DFT results

ordered Ga$_{0.75}$In$_{0.25}$N [Cm, monoclinic] by DFT (LDA) => hole mass (harmonic mean over directions) 0.356 m_e
orthorhombic PdSe$_2$(100) [Pbca, orthorhombic], 12.6 Å thick film by DFT-PBEsol (remark: doubtful: it includes the strain energy of another functional's geometry) => surface energy 0.50 J/m²
Ti2GeSi3 [C222] by DFT-r2SCAN => lattice constant a 4.840 Å, lattice constant b 8.591 Å, lattice constant c 8.340 Å
YNbV5Sn6 [Cmm2] by DFT-PBE => volume 19.2 Å³ per atom
B1 LaTe(110), 11.3 Å thick film by DFT (LDA) => work function 3.14 eV
TaW$_2$N$_3$ [P$\bar{6}$2c, hexagonal] by DFT-PBE => density of states within about 0.4 eV of the Fermi level 0.459 states/eV per atom
ordered Zr$_{0.5}$Ti$_{0.5}$O$_2$(010) [Pc, monoclinic], 14.9 Å thick film by WC => electron affinity 4.10 eV
HfTiN [Cmmm] by PET-MAD-S 1.6 (machine-learned potential) => lowest optical phonon at the zone centre (negative if imaginary) 26.60 cm⁻¹
Ti$_2$VMoSi$_8$ [C222, orthorhombic] by r2SCAN+rVV10 => calculated band gap 0.00 eV
α-quartz BeF$_2$(0001), 8.7 Å thick film by DFT (LDA) (remark: doubtful: it includes the strain energy of another functional's geometry) => surface energy 1.05 J/m²
Sn$_2$Pb$_3$Se$_4$Te [I4mm, tetragonal], neutral Pb vacancy (next to 5 Se and 1 Te), 30-atom cell, μ$_i$ = μ$_i$(pure element) by DFT-PBE (remark: doubtful: it includes the strain energy of another functional's geometry) => defect formation energy 1.53 eV
ordered Sn$_{0.25}$Si$_{0.75}$ [P3m1, trigonal], Ga atom occupying a Sn lattice site, 1 of 9 replaced by DFT-PBE => lattice constant a 4.022 Å, lattice constant c 6.728 Å, mean distance from the doped site to its 4 nearest neighbours 2.412 Å, change in volume per atom -1.569 %